{"compound": "MnFe2Ni9", "space_group": "P-3m1", "method": "GGA-PBEsol", "volume per atom [Å3/atom]": 10.7}
{"compound": "TaMoIr2Si2", "space_group": "#26", "method": "GGA-PBE", "remark": "doubtful", "volume per atom [Å3/atom]": 14.7}